First-principles data

KBaBi [P6$_3$/mmc, no. 194] / r2SCAN+rVV10 / bulk elastic modulus 23 GPa
MnVO$_3$ [Pna2$_1$, no. 33] / r2SCAN+U / ΔH$_f$ -2.29 eV/atom
K2S3O10 [C2] / r²SCAN / ΔH$_f$ -1.63 eV/atom
NaTa3N5 [Cmcm] / GGA-PBE / theoretical band gap 0.00 eV